First-principles data

Compound & System & Functional & Remark & Solute segregation energy to the lowest-energy site from a substitutional site in bulk Ru (negative if bound) [eV] \\
\hline
Cl at the (21-31) twin boundary in hcp Ru & one solute atom per 0.93 nm² & RPBE & the same calculation in r2SCAN missed its lab check & -2.21 \\